C6HF5O [#9], uniaxially strained by -2% along [100]
functional: HSE06+D3(BJ)
remark: doubtful: the cell isn't fully relaxed
computed direct gap Eg,dir: 4.351 eV
strain-induced change in total energy: 0.053 meV/atom
longitudinal stress in uniaxial tension (+) or compression (−): -0.083 GPa

Br1 I2 Na3 [#9]
functional: PBEsol+D3(BJ)
computed bandgap: 3.85 eV

Ba1 Ca1 O8 Rh2 [#5]
functional: CHGNet 0.3.0 (machine-learned potential)
atomic volume: 16.0 Å^3/atom

Ag2 Ge1 S2 Se2 Sr1 [#1], (010) plane strained biaxially by -3%
functional: GW (G0W0@HSE06)
computed bandgap: 1.42 eV

Cu3 In3 Ni2 Pd4 [#156], at 6 GPa
functional: r2SCAN
remark: doubtful: the average over energy may be far from the value at the Fermi level itself, and can even change the other way
density of electronic states g(E) within roughly 0.4 eV on either side of the Fermi level: 0.491 states/eV per atom

Fe1 Hf1 In1 Rh1 [#111]
functional: PBEsol
ΔEf: -0.47 eV atom⁻¹

ordered GeSe0.25Te0.75 [#6], uniaxially strained by +1.6% along [100]
functional: r²SCAN+rVV10
maximum first-shell Te–neighbour separation r_max: 3.358 Å
avg. transverse strain εT: 0.226 %

Ir5Al [P4/mmm], on the lattice of Au5Al
functional: LDA (VWN)
computed bandgap: 0.00 eV

Ba1 F1 La1 Te2 [#129]
functional: r2SCAN
atomic volume: 33.5 Å^3/atom

Ba1 Cu1 In1 S3 [#63]
functional: r2SCAN
atomic volume: 22.2 Å^3/atom

Sb3 Sc1 Se4 Te2, two-dimensional crystal, in-plane uniaxial ε = +3%, ⊥ shortest lattice translation
functional: LDA
computed bandgap: 0.86 eV

Mg3 Pb4 S7 [#166], strained +1.5% in shear between [1-100] and [0001]
functional: HSE06
computed bandgap: 0.40 eV